According to PBEsol + Landauer transport, F at an interstitial site of the Σ9(221)[1-10] STGB in RuAl with the CsCl structure (3.75 solutes per nm² of boundary) (remark: the same calculation in r2SCAN missed its lab check on pure metals' clean boundaries; may not be converged) has an excess specific resistance relative to the clean boundary of 0.461 fΩ m², an areal resistance of 1.28 fΩ m², an average probability of electron reflection of 63.8 % and a Landauer conductance per unit area of 0.4989 ×10¹⁵ S/m².
According to LDA, polar Pca2₁ Hf0.5Zr0.5O2 with cation-site fractions of 12.5% Sc and 12.5% Nb (0 GPa, one Hf12Zr12Sc4Nb4O64 quasirandom supercell, spatially uniform +P to −P switching, tetragonal pathway) (remark: not checked against measurements) has an energy difference between the reversed and initial states at fixed dopant positions of -1.7 meV per formula unit and a P_s = ΔP/2 along the c axis of 58.2 μC/cm².
According to r2SCAN+rVV10, the surface obtained from clean α-Al2O3(0001) by exchanging 0.7 O/nm² for 2 F apiece (cell area 1.37 nm²) (remark: from a provisional projection) has an average F–Al ICOHP of added F bonded to 1 Al of -7.74 eV and a mean ICOBI per F–Al bond, added F with 1 Al neighbors of 0.66.
According to r2SCAN+rVV10, an isolated slab with 5 metal-atom layers built from bulk non-polar Pbcn HfO2 in the (111) orientation (top and bottom surfaces each with 2 H2O added per 48 Å², Miller indices of the 4.9 × 5.7 × 5.2 Å cell) (remark: this method missed its lab check) has an E_surf (mean of both faces, relative to the crystal and free H2O at 0 K) of 0.37 J/m2 and a mean H2O uptake energy per molecule, relative to the adsorbate-free film (negative if downhill) of -2.014 eV.
At the ωB97M-V//r2SCAN+rVV10 level, the reaction [C5H13O2Si]* + Ru(tmm)(CO)3 → [C5H13O2Si]Ru(tmm)(CO)2* + CO (Ru(tmm)(CO)3 = tricarbonyl(trimethylenemethane)ruthenium) at a full inhibitor layer of trimethoxy(propyl)silane (bound by Si(nPr)(OMe)3 + H* → SiC5H13O2* + CH4O; 2.3 per nm²), less one molecule per cell, on hydroxylated monoclinic ZrO2(-111), with 4.5 bridging OH per nm² (1.33 nm² cell) (remark: not checked against measurements; from a constrained structure, not a true saddle) shows an E_TS relative to the separated reactants of 2.27 eV and a surface reaction barrier starting from the adsorbed state of 3.48 eV.
At the HSE06 level, a defect pair of substitutional Si on the La site and an O vacancy in A-lanthanum oxide (energetically preferred configuration in each charge state) (remark: the supercell may bias an open shell's anisotropy; not checked against measurements) shows a change in defect formation energy at -1.5% volumetric strain under hydrostatic deformation, charge state +2, Fermi level at the VBM of -1 meV, a change in defect formation energy at +1.5% volumetric strain under hydrostatic deformation, charge state +2, Fermi level at the VBM of -21 meV, a change in defect formation energy at -2% biaxial strain in the (001) plane for charge state +2, with the Fermi level at the VBM of -444 meV, a change in defect formation energy at +2% biaxial strain in the (001) plane for charge state +2, with the Fermi level at the VBM of 438 meV, a change in defect formation energy at -1% strain under uniaxial stress along [100] for charge state +2, most favorable orientation, Fermi level at the VBM of 0 meV and a change in defect formation energy at +1% strain under uniaxial stress along [100] for charge state +2, most favorable orientation, Fermi level at the VBM of 6 meV.
According to PBE0-D3(BJ), the gas-phase reaction Cr(CO)5(PF3) → Cr(CO)4(PF3) + CO has a d(Cr-C) to the leaving ligand in the reactant of 1.888 Å, a Wiberg-Mayer bond order to the leaving group (total) of 0.78, a compliance-based force constant of the bond that breaks of 246 N/m, a total Bader charge of the departing ligand in the reactant complex of -0.20 e and an electronic dissociation energy to unrelaxed fragments of 204 kJ mol⁻¹.
At the r2SCAN+rVV10//rev-vdW-DF2 level, CH3NHCH* dissociation to CH3NHC* + H* at the (111) surface of iridium (remark: not checked against measurements) shows an energy change of the surface reaction, each species adsorbed on its own of -0.25 eV.